With r2SCAN on HSE06 geometries, we obtain for an O vacancy adjacent to a Ga atom occupying a Hf lattice site in HfO4Zr (space group Pc) (polar orthorhombic phase, Hf and Zr in alternate (001) planes, charge +2, spin 1/2, on the O site with 2 Hf and 1 Zr at a mean 2.11 Å, about C1 symmetry, nucleus: O with 1 Ga at 2.01 Å, 1 Zr at 2.32 Å and 1 Hf at 2.41 Å, with the most spin) (remark: in a test radical the isotropic part was over 25% off the all-electron value) a Fermi contact hyperfine coupling a_iso of ¹⁷O of -100 MHz and a ¹⁷O anisotropic HFCC A_aniso (A∥ = A_iso + 2A_aniso) of -119 MHz. With DD-PBE0 on HSE06 geometries, we obtain for the Na interstitial adjacent to a Hf atom occupying a Si lattice site in low quartz (O2Si) (charge 0, spin 1/2, about C1 symmetry, nucleus: O with 1 Si at 1.60 Å and 1 Hf at 1.95 Å, 1.95 Å from the atom with the most spin) (remark: this charge is never the stable one) a Fermi contact hyperfine coupling a_iso of ¹⁷O of -5.89 MHz, a ¹⁷O anisotropic HFCC A_aniso (A∥ = A_iso + 2A_aniso) of -2.20 MHz, a nuclear quadrupole coupling constant of ¹⁷O of -2.75 MHz and an integrated spin magnetization in the atom's Voronoi volume of 0.050 electrons. With DD-PBE0 on HSE06 geometries, we obtain for a Sn atom occupying a Hf lattice site adjacent to a Lu atom occupying a Hf lattice site in monoclinic HfO2 (charge +1, spin 1, about C1 symmetry, nucleus: O with 3 Hf at 2.05 to 2.21 Å, 2.58 Å from the atom with the most spin) a Fermi contact hyperfine coupling a_iso of ¹⁷O of -8.57 MHz, a ¹⁷O anisotropic HFCC A_aniso (A∥ = A_iso + 2A_aniso) of -8.88 MHz, a nuclear quadrupole coupling constant of ¹⁷O of -2.32 MHz and an integrated spin magnetization in the atom's Voronoi volume of 0.104 electrons. Calculations on a Hf atom occupying an Al lattice site adjacent to a Ge atom occupying an Al lattice site in alpha-Al2O3 (space group R-3c) (charge +1, spin 1/2, about C3 symmetry, nucleus: O with 2 Al at 1.83 Å and 1 Hf at 2.06 Å, 2.34 Å from the atom with the most spin, mean of 3 alike) with PBEsol on HSE06 geometries (remark: this charge is never the stable one) yield a Fermi contact hyperfine coupling a_iso of ¹⁷O of -64.3 MHz, a ¹⁷O anisotropic HFCC A_aniso (A∥ = A_iso + 2A_aniso) of -17.5 MHz, a nuclear quadrupole coupling constant of ¹⁷O of -2.26 MHz and an integrated spin magnetization in the atom's Voronoi volume of 0.113 electrons. Calculations on a Ta atom occupying a Zr lattice site adjacent to a C atom occupying an O lattice site in monoclinic O2Zr (space group P21/c) (charge 0, spin 1/2, on the O site with 4 Zr at a mean 2.21 Å, about C1 symmetry, nucleus: O with 3 Zr at 2.15 to 2.30 Å and 1 Ta at 2.28 Å, 2.63 Å from the atom with the most spin) with PBEsol on HSE06 geometries (remark: this charge is never the stable one) yield a Fermi contact hyperfine coupling a_iso of ¹⁷O of -13.8 MHz, a ¹⁷O anisotropic HFCC A_aniso (A∥ = A_iso + 2A_aniso) of -5.29 MHz, a nuclear quadrupole coupling constant of ¹⁷O of -1.54 MHz and an integrated spin magnetization in the atom's Voronoi volume of 0.035 electrons. With PBEsol on HSE06 geometries, we obtain for a Li atom occupying a Ga lattice site in monoclinic Ga2O3 (charge 0, spin 1, on the Ga site with 4 O at a mean 1.84 Å, about C1 symmetry, nucleus: O with 2 Ga at 1.89 to 2.01 Å and 1 Li at 1.94 Å, 2.98 Å from the atom with the most spin) a Fermi contact hyperfine coupling a_iso of ¹⁷O of -15.4 MHz, a ¹⁷O anisotropic HFCC A_aniso (A∥ = A_iso + 2A_aniso) of -47.4 MHz, a nuclear quadrupole coupling constant of ¹⁷O of -7.79 MHz and an integrated spin magnetization in the atom's Voronoi volume of 0.635 electrons. Calculations on a F atom occupying an O lattice site adjacent to an Al atom occupying a Ge lattice site in quartz-type GeO2 (charge -1, spin 1/2, about C1 symmetry, nucleus: O with 2 Ge at 1.72 to 1.79 Å, 1.79 Å from the atom with the most spin) with HSE06 (remark: this charge is never the stable one) yield a Fermi contact hyperfine coupling a_iso of ¹⁷O of -96.1 MHz, a ¹⁷O anisotropic HFCC A_aniso (A∥ = A_iso + 2A_aniso) of -10.1 MHz, a nuclear quadrupole coupling constant of ¹⁷O of -7.92 MHz, an EFG asymmetry parameter η of 0.42, an integrated spin magnetization in the atom's Voronoi volume of 0.067 electrons and a site-projected net spin of s character (PAW sphere) of 0.011 electrons.